{"formula": "rhombohedral Al2CS", "sg": "R3m, No. 160", "xc": "MACE-MPA-0 (machine-learned potential)", "polycrystalline shear modulus in the Voigt-Reuss-Hill approximation [GPa]": 56.01, "E_VRH [GPa]": 141.5, "elastic tensor component C11 [GPa]": 227.8, "elastic tensor component C12 [GPa]": 88.54, "elastic tensor component C13 [GPa]": 31.48, "elastic tensor component C33 [GPa]": 165.1}
{"formula": "L10 NiFe", "case": "+1% biaxial strain in the (001) plane, other dimensions held", "xc": "r2SCAN meta-GGA", "density of states within about 0.2 eV of the Fermi energy [states/eV per atom]": 0.646, "mean Fermi velocity ⟨vF⟩ [10⁵ m/s]": 4.735, "spin polarization ratio near the Fermi energy [%]": -54.73, "maximum atom-resolved spin moment [Bohr magnetons]": 2.947, "strain energy [meV per atom]": 2.184, "average of the two in-plane principal stresses (tension taken as positive) [GPa]": 3.820, "lab value": "unstrained Fe0.5Ni0.5 (alloy, Fm-3m): ordered moment 2.6 μB (for Fe, neutron diffraction and magnetometry)"}
{"formula": "tetragonal TlScF4", "sg": "P4/mmm, No. 123", "xc": "DFT-LDA", "remark": "doubtful: the cell is unstable against strain in DFT", "elastic tensor component C11 [GPa]": 194.8, "elastic tensor component C12 [GPa]": 13.32, "elastic tensor component C13 [GPa]": 17.60, "elastic tensor component C33 [GPa]": 98.66, "elastic tensor component C44 [GPa]": -44.72}
{"formula": "trigonal Al2PAs", "sg": "P3m1, No. 156", "case": "on the lattice of Ga2PAs", "xc": "DFT (PBE)", "static dielectric constant": 11.0}